First-principles data

Within LAK on r²SCAN geometries, bulk GaN (P63mc) in which beryllium occupies 2.78% of the gallium positions (impurity density 1.2×10²¹ cm⁻³) (neutral dopants on a regular lattice, r2SCAN cell of the dopant-free crystal, SOC off) (remark: not checked against measurements) is found to have a depth of the Fermi level below the VBM (pristine host, same hole density, compensating jellium) of 0.159 eV.
Within LAK with a full core hole on r²SCAN geometries, an O atom (neighbours Ga at 1.85 Å (which has 5 O), In at 2.05 Å (5 O), In at 2.05 Å (4 O)) in amorphous In-Ga-Zn-O (In:Ga:Zn = 4:1:1) (no defects, quench #2, broadening = 1 eV, energy calibrated to expt. ZnO peak) (remark: not checked against measurements; a learned potential made the glass) is found to have an O K-edge XAS peak cross-section (1st of 2 peaks) of 1.14 Mb and an O K-edge absorption cross section at the 2nd of 2 peaks of 1.01 Mb.